BEEF-vdW run on Lu2Cu2In [P4/mbm], (100) surface, 3.6 Å film (remark: doubtful: it includes the strain energy of another functional's geometry) finished: γ_surf = 1.2 J m⁻²
HSE06 run on Sc4SrZn5 [#123], (101)-oriented surface, 10.0 Å film (remark: doubtful: it includes the strain energy of another functional's geometry) finished: γ_surf = 1.3 J m⁻²